First-principles data

DFT (r2SCAN) predicts that orthorhombic ZnGeN2 in Pna21 has an ε<sub>elec</sub> from r2SCAN of 5.52.